Computed values

crystal	symmetry	method	shear modulus [GPa]	Young's modulus [GPa]
LuScRu2	Fm-3m, cubic	PBEsol	58	154
1T-titanium(IV) selenide	-	r²SCAN+D4	23	56
Li2CuSn	F-43m, cubic	r2SCAN	38	93
ScNiZn	Cmcm, orthorhombic	r2SCAN	52	136
Sr2CrO4	I4/mmm, tetragonal	r²SCAN+U	81	203
NiV9O15	P-1, triclinic	r2SCAN	77	209
Sc6O5	C2/m	r2SCAN	84	216
Ba2GeSb2	P21/c, monoclinic	r²SCAN+rVV10	20	51
HfPd4Au4	I4/mmm, tetragonal	r2SCAN	53	143
Zr9S2	I41/amd, tetragonal	r2SCAN	54	140
CaCu2SiSe2S2	C2, monoclinic	r2SCAN	15	42
Nb2InB	P63/mmc, hexagonal	r²SCAN+rVV10	96	239
BaS4O13	C2/c	r2SCAN	12	31
CsErMgTe3	Cmcm, orthorhombic	r2SCAN	13	32
Ca6MgAg2	Immm, orthorhombic	r2SCAN	11	29
Sr5Sb3	P63/mcm, hexagonal	r²SCAN+rVV10	23	56
Ti12Ga8N3	R32, rhombohedral	r2SCAN	93	231
ScZr7	Immm	r2SCAN	47	120
AgZn6InTe8	P-42m, tetragonal	r²SCAN+rVV10	21	56
YIr2Si2	I4/mmm, tetragonal	r2SCAN	115	287
Hf2Ag	I4/mmm, tetragonal	r2SCAN	58	150
LaMgSb2	P4/nmm, tetragonal	r2SCAN	30	76
Hf5Sn2	P-3m1, trigonal	r2SCAN	50	131
Ta4Ga2N	Pbam, orthorhombic	r2SCAN	113	288
2H-AgCoO2	P63/mmc	r²SCAN+rVV10	58	158
CaLa2CoO6	P21/c, monoclinic	r2SCAN	59	157
SrSc4Pt5	P4/mmm, tetragonal	r2SCAN	44	119
BaYCuS3	Cmcm	r²SCAN+rVV10	34	87
K3GdBr3Cl3	P21, monoclinic	r²SCAN+rVV10	7	19
B2 LiMg	-	r2SCAN	18	44
Fe5Ni3	Cmmm, orthorhombic	r2SCAN	76	201
Ba16HgMn7I48	P-1, triclinic	r²SCAN+U+rVV10	9	24